La3PbC (Pm-3m) / DFT-r2SCAN / band centre from the Fermi level (filled shells, Pb 6p): -1.75 eV / electrons per atom (filled shells, C 2p): 3.1 / band centre from the Fermi level (filled shells, C 2p): -1.89 eV